Simulation summary

Compound & Space group & Theory & Result & lab value \\
\hline
triclinic BaGa₂SiSe₆ & P1, triclinic & Boltzmann equation in r2SCAN & wave-like tunneling fraction of the lattice thermal conductivity at 300 K from the Boltzmann transport equation with r2SCAN 14.32 %; lattice thermal conductivity anisotropy ratio κ_max/κ_min at 300 K (BTE, r2SCAN) 1.17; minimum over directions of the lattice thermal conductivity κ_l at 300 K from r2SCAN Boltzmann transport 0.66 W/m-K; average phonon broadening relative to mode frequency at 300 K from the BTE with the r2SCAN functional 2.52 %; mean κ_lat at T = 300 K obtained by solving the phonon Boltzmann equation with r2SCAN force constants 0.70 W/m-K; average lattice thermal conductivity at 300 K for a grain size of 20 nm (r2SCAN) 0.448 W/m-K & - \\
tetragonal GaSi₂As & I4̄2d, tetragonal & Boltzmann equation in r2SCAN+rVV10 & wave-like tunneling fraction of the lattice thermal conductivity at 300 K from the Boltzmann transport equation with r2SCAN 0.35 %; lattice thermal conductivity anisotropy ratio κ_max/κ_min at 300 K (BTE, r2SCAN) 1.21; minimum over directions of the lattice thermal conductivity κ_l at 300 K from r2SCAN Boltzmann transport 66.34 W/m-K; average phonon broadening relative to mode frequency at 300 K from the BTE with the r2SCAN functional 0.23 %; average lattice thermal conductivity at 300 K (r2SCAN+rVV10) 75.7 W/m-K & - \\
orthorhombic Fe₂SnS₄ & Pnma, orthorhombic & Boltzmann equation in r2SCAN & wave-like tunneling fraction of the lattice thermal conductivity at 300 K from the Boltzmann transport equation with r2SCAN 26.74 %; average phonon broadening relative to mode frequency at 300 K from the BTE with the r2SCAN functional 5.46 % & - \\
orpiment (As₂S₃) & - & Boltzmann equation in r2SCAN+rVV10 & wave-like tunneling fraction of the lattice thermal conductivity at 300 K from the Boltzmann transport equation with r2SCAN 3.56 %; maximum-to-minimum directional phonon thermal conductivity ratio at 300 K from vdW-corrected r²SCAN 6.6; minimum over directions of the lattice thermal conductivity κ_l at 300 K from r2SCAN Boltzmann transport 0.96 W/m-K; mean relative phonon linewidth at 300 K (dispersion-corrected r2SCAN) 1.2 %; mean κ_lat at T = 300 K obtained by solving the phonon Boltzmann equation with r2SCAN force constants 3.41 W/m-K & As2S3 (amorphous, glass): thermal conductivity = 0.17 W/(m K) \\
orthorhombic La₃GaO₆ & Cmc2₁, orthorhombic & Boltzmann equation in r2SCAN & wave-like tunneling fraction of the lattice thermal conductivity at 300 K from the Boltzmann transport equation with r2SCAN 11.48 %; lattice thermal conductivity anisotropy ratio κ_max/κ_min at 300 K (BTE, r2SCAN) 1.64; minimum over directions of the lattice thermal conductivity κ_l at 300 K from r2SCAN Boltzmann transport 2.54 W/m-K; average phonon broadening relative to mode frequency at 300 K from the BTE with the r2SCAN functional 2.57 %; avg. lattice thermal conductivity (LTC) at 300 K with the r2SCAN meta-GGA 3.23 W/m-K & - \\
InSbO4 & P2/c & Boltzmann equation in r2SCAN & wave-like tunneling fraction of the lattice thermal conductivity at 300 K from the Boltzmann transport equation with r2SCAN 1.43 %; lattice thermal conductivity anisotropy ratio κ_max/κ_min at 300 K (BTE, r2SCAN) 1.42; minimum over directions of the lattice thermal conductivity κ_l at 300 K from r2SCAN Boltzmann transport 14.41 W/m-K; average phonon broadening relative to mode frequency at 300 K from the BTE with the r2SCAN functional 0.88 %; avg. lattice thermal conductivity (LTC) at 300 K with the r2SCAN meta-GGA 17.21 W/m-K & - \\
Ba3Si2As4 & C2/c & Boltzmann equation in r2SCAN & wave-like tunneling fraction of the lattice thermal conductivity at 300 K from the Boltzmann transport equation with r2SCAN 12.41 %; lattice thermal conductivity anisotropy ratio κ_max/κ_min at 300 K (BTE, r2SCAN) 1.40; minimum over directions of the lattice thermal conductivity κ_l at 300 K from r2SCAN Boltzmann transport 1.01 W/m-K; average phonon broadening relative to mode frequency at 300 K from the BTE with the r2SCAN functional 1.95 %; mean κ_lat at T = 300 K obtained by solving the phonon Boltzmann equation with r2SCAN force constants 1.15 W/m-K; average lattice thermal conductivity at 300 K for a grain size of 50 nm (r2SCAN) 0.8 W/m-K & - \\
Sr3Ge2O7 & I4/mmm & Boltzmann equation in r2SCAN & wave-like tunneling fraction of the lattice thermal conductivity at 300 K from the Boltzmann transport equation with r2SCAN 6.96 %; lattice thermal conductivity anisotropy ratio κ_max/κ_min at 300 K (BTE, r2SCAN) 1.76; lattice thermal conductivity along the least conductive direction at 300 K (r2SCAN) 5.16 W/m-K; average phonon broadening relative to mode frequency at 300 K from the BTE with the r2SCAN functional 2.51 %; mean κ_lat at T = 300 K obtained by solving the phonon Boltzmann equation with r2SCAN force constants 7.77 W/m-K & - \\
monoclinic GeTeSe & P2₁/c, monoclinic & Boltzmann equation in r2SCAN+D4 & wave-like tunneling fraction of the lattice thermal conductivity at 300 K from the Boltzmann transport equation with r2SCAN 10.00 %; mean κ_lat at T = 300 K obtained by solving the phonon Boltzmann equation with r2SCAN force constants 0.74 W/m-K; mean relative phonon linewidth at 300 K (dispersion-corrected r2SCAN) 2.3 %; minimum over directions of the lattice thermal conductivity κ_l at 300 K from r2SCAN Boltzmann transport 0.39 W/m-K; maximum-to-minimum directional phonon thermal conductivity ratio at 300 K from vdW-corrected r²SCAN 2.84 & - \\
rhombohedral La₃ScO₆ & R3̄, rhombohedral & Boltzmann equation in r2SCAN & wave-like tunneling fraction of the lattice thermal conductivity at 300 K from the Boltzmann transport equation with r2SCAN 8.00 %; lattice thermal conductivity anisotropy ratio κ_max/κ_min at 300 K (BTE, r2SCAN) 1.14; minimum over directions of the lattice thermal conductivity κ_l at 300 K from r2SCAN Boltzmann transport 4.90 W/m-K; average phonon broadening relative to mode frequency at 300 K from the BTE with the r2SCAN functional 2.70 %; avg. lattice thermal conductivity (LTC) at 300 K with the r2SCAN meta-GGA 5.35 W/m-K & - \\
AgCdInSe3 & Cm & Boltzmann equation in r2SCAN+rVV10 & wave-like tunneling fraction of the lattice thermal conductivity at 300 K from the Boltzmann transport equation with r2SCAN 12.79 %; lattice thermal conductivity anisotropy ratio κ_max/κ_min at 300 K (BTE, r2SCAN) 1.61; minimum over directions of the lattice thermal conductivity κ_l at 300 K from r2SCAN Boltzmann transport 0.63 W/m-K; average phonon broadening relative to mode frequency at 300 K from the BTE with the r2SCAN functional 5.26 %; average lattice thermal conductivity at 300 K (r2SCAN+rVV10) 0.781 W/m-K & - \\
tetragonal MgGa₂SiN₄ & I4̄2m, tetragonal & Boltzmann equation in r2SCAN & wave-like tunneling fraction of the lattice thermal conductivity at 300 K from the Boltzmann transport equation with r2SCAN 0.16 %; lattice thermal conductivity anisotropy ratio κ_max/κ_min at 300 K (BTE, r2SCAN) 1.10; minimum over directions of the lattice thermal conductivity κ_l at 300 K from r2SCAN Boltzmann transport 80.91 W/m-K; average phonon broadening relative to mode frequency at 300 K from the BTE with the r2SCAN functional 0.37 %; avg. lattice thermal conductivity (LTC) at 300 K with the r2SCAN meta-GGA 86.3 W/m-K & - \\
hexagonal ZnS & - & Boltzmann equation in r2SCAN+rVV10 & wave-like tunneling fraction of the lattice thermal conductivity at 300 K from the Boltzmann transport equation with r2SCAN 0.19 %; lattice thermal conductivity anisotropy ratio κ_max/κ_min at 300 K (BTE, r2SCAN) 1.02; minimum over directions of the lattice thermal conductivity κ_l at 300 K from r2SCAN Boltzmann transport 37.46 W/m-K; average phonon broadening relative to mode frequency at 300 K from the BTE with the r2SCAN functional 1.63 %; mean κ_lat at T = 300 K obtained by solving the phonon Boltzmann equation with r2SCAN force constants 37.74 W/m-K & ZnS (phase not stated): thermal conductivity = 0.27 W/(cm K) (300 K, pulse method) \\
rock-salt BaTe & - & Boltzmann equation in r2SCAN & wave-like tunneling fraction of the lattice thermal conductivity at 300 K from the Boltzmann transport equation with r2SCAN 0.54 %; lattice thermal conductivity anisotropy ratio κ_max/κ_min at 300 K (BTE, r2SCAN) 1.00; minimum over directions of the lattice thermal conductivity κ_l at 300 K from r2SCAN Boltzmann transport 8.36 W/m-K; mode-averaged phonon linewidth normalized by frequency at 300 K with the r2SCAN meta-GGA 1.0 %; mean κ_lat at T = 300 K obtained by solving the phonon Boltzmann equation with r2SCAN force constants 8.36 W/m-K & - \\
orthorhombic SrIn₂Se₄ & Fddd, orthorhombic & Boltzmann equation in r2SCAN+rVV10 & wave-like tunneling fraction of the lattice thermal conductivity at 300 K from the Boltzmann transport equation with r2SCAN 16.11 %; maximum-to-minimum directional phonon thermal conductivity ratio at 300 K from vdW-corrected r²SCAN 1.59; minimum over directions of the lattice thermal conductivity (LTC) at 300 K using r²SCAN with a dispersion correction 1.07 W/m-K; mean relative phonon linewidth at 300 K (dispersion-corrected r2SCAN) 1.8 %; mean κ_lat at T = 300 K obtained by solving the phonon Boltzmann equation with r2SCAN force constants 1.33 W/m-K & - \\
trigonal Li₂SrSiO₄ & P3₁21, trigonal & Boltzmann equation in r2SCAN & wave-like tunneling fraction of the lattice thermal conductivity at 300 K from the Boltzmann transport equation with r2SCAN 11.46 %; lattice thermal conductivity anisotropy ratio κ_max/κ_min at 300 K (BTE, r2SCAN) 1.01; minimum over directions of the lattice thermal conductivity κ_l at 300 K from r2SCAN Boltzmann transport 3.85 W/m-K; average phonon broadening relative to mode frequency at 300 K from the BTE with the r2SCAN functional 1.94 %; mean κ_lat at T = 300 K obtained by solving the phonon Boltzmann equation with r2SCAN force constants 3.88 W/m-K & - \\